[DD-r2SCAN] monoclinic zirconium(IV) oxide, selenium-on-oxygen substitution, O sublattice position coordinated by 4 Zr atoms, mean separation 2.21 Å, total spin magnetization 1 μB (charge state +5), 0 μB (charge state +4) (remark: it has rearranged away from the named sites; one charge is never the lowest (negative U); an unsure charge correction; such values missed their lab check): vertical emission energy for radiative capture of an electron by the defect in charge state +5 = 4.47 eV
[DFT (r2SCAN)] β-carborundum, nitrogen interstitial, spin state with total moment 0 μB for defect charge +1 and 1 μB for defect charge 0 (remark: the spin is unsure; a lower electronic state was found; such energies were too low in their lab check): vertical emission energy for radiative capture of an electron by the defect in charge state +1 = 0.58 eV, vertical photoionisation energy for electron release from charge state 0 = 1.38 eV, vertical photoluminescence energy for hole capture at charge 0 = 0.34 eV, vertical photoionisation energy for hole release from charge state +1 = 1.15 eV
[HISS] sapphire (aluminum(III) oxide), silver interstitial, spin state with total moment 2 μB for defect charge +3 and 1 μB for defect charge +2 (remark: the same atoms are lower as another defect; such values missed their lab check): vertical emission energy for radiative capture of an electron by the defect in charge state +3 = 6.65 eV, vertical photoionisation energy for electron release from charge state +2 = 9.21 eV, vertical photoluminescence energy for hole capture at charge +2 = 0.23 eV, vertical photoionisation energy for hole release from charge state +3 = 2.80 eV
[HISS] monoclinic HfO2 (P21/c), S on O's site next to a vacancy of O, on the O site with 3 Hf neighbours at a mean 2.08 Å and the O site with 3 Hf neighbours at a mean 2.08 Å, net spin 0 μB at charge 0 and 1 μB at charge -1, in a metastable form at charge 0 (remark: one charge is never the lowest (negative U); the host also self-traps holes; such values missed their lab check): vertical photoluminescence energy for hole capture at charge -1 = 5.11 eV
[hybrid DFT (HSE06)] rutile titanium(IV) oxide (P42/mnm), technetium-on-titanium substitution, spin state with total moment 0 μB for defect charge +3 and 1 μB for defect charge +2 (remark: depends on the cell's size; the host also self-traps holes; such energies were too low in their lab check): vertical photoluminescence energy for hole capture at charge +2 = 0.15 eV, vertical photoionisation energy for hole release from charge state +3 = 1.97 eV
[DFT (r2SCAN)] alpha-quartz silicon(IV) oxide (P3221), pair made of a zirconium-on-silicon substitution and an oxygen self-interstitial, spin state with total moment 1 μB for defect charge +1 and 0 μB for defect charge 0 (remark: it has rearranged away from the named sites; such energies were too low in their lab check): vertical emission energy for radiative capture of an electron by the defect in charge state +1 = 3.07 eV, vertical photoionisation energy for hole release from charge state +1 = 3.54 eV
[DD-r2SCAN] elemental silicon-I, pair made of a substitutional gold impurity and a substitutional bismuth impurity, spin state with total moment 0 μB for defect charge 0 and 1 μB for defect charge -1 (remark: the spin is unsure; such values missed their lab check): vertical emission energy for radiative capture of an electron by the defect in charge state 0 = 0.35 eV, vertical photoionisation energy for electron release from charge state -1 = 0.56 eV, vertical photoluminescence energy for hole capture at charge -1 = 0.59 eV, vertical photoionisation energy for hole release from charge state 0 = 0.79 eV
[DFT (r2SCAN)] diamond (carbon), substitutional vanadium impurity, spin state with total moment 0 μB for defect charge +1 and 1 μB for defect charge 0 (remark: such energies were too low in their lab check): vertical emission energy for radiative capture of an electron by the defect in charge state +1 = 2.61 eV, vertical photoionisation energy for electron release from charge state 0 = 3.69 eV, vertical photoluminescence energy for hole capture at charge 0 = 0.66 eV, vertical photoionisation energy for hole release from charge state +1 = 1.75 eV